r²SCAN gives a neutral Br-site vacancy (v_{Br}) in Rb2VCl5Br in I4mm (cell size N_atoms = 36) an average outward displacement of the defect's nearest neighbors of 0.402 Å and a largest displacement of a host atom of 0.402 Å. r²SCAN gives a neutral N-site vacancy (V_{N}) (site 1 of 4) in Ti5NbC2N4 in P3m1 (cell size N_atoms = 48) an average outward displacement of the defect's nearest neighbors of 0.008 Å and a largest displacement of a host atom of 0.056 Å. r²SCAN gives a neutral Mg-on-Ag antisite (next to 6 Ag, 2 Al and 6 Mg) in Mg5Ag6Al in C2/m (24-atom cell) (remark: doubtful: the result may have an error that comes from the set-up or the analysis) an average outward displacement of the defect's nearest neighbors of 0.022 Å. r²SCAN+D3(BJ) gives a neutral S-on-Mo antisite defect (S_{Mo}) (next to 4 S and 2 Se) in MoVS2Se2 in Pm (cell size N_atoms = 24) an average outward displacement of the defect's nearest neighbors of 0.046 Å and a largest displacement of a host atom of 0.192 Å.